Co2Pt4Ni3 (C2/m) / GGA-PBEsol / density ρ: 15.69 g/cc / nearest-neighbor distance averaged over all atoms: 2.554 angstrom / a: 8.177 angstrom / cell length b: 3.721 angstrom / c-axis lattice parameter: 7.819 angstrom / β (conventional cell): 107.1 °
Zr5Ag (P4/mmm), (101) surface, 12.2 Å film / GGA-PBEsol / calculated E_gap: 0.00 eV
InSn3(100) (#139), 4.7 Å thick film / r²SCAN / surface energy: 0.26 J/m^2
TiO2-II (#60), As_{Ti} defect, 1 of 8 replaced / r2SCAN+D3(BJ)-ATM / energy of substitution: 7.12 eV